- MgF2 (magnesium fluoride) (space group P42/mnm), rutile-type structure, in tension along [110], other stresses relaxed: r2SCAN true stress at 1% elongation 2.01 GPa, true stress at 2.5% elongation 4.76 GPa, true stress at 5% elongation 8.66 GPa, true stress at 7.5% elongation 11.7 GPa
- BeTe (space group F-43m), in tension along [111], other stresses relaxed: r2SCAN true stress at 1% elongation 1.19 GPa, true stress at 2.5% elongation 2.88 GPa, true stress at 5% elongation 5.44 GPa, true stress at 7.5% elongation 7.56 GPa, true stress at 10% elongation 9.08 GPa, true stress at 12.5% elongation 9.76 GPa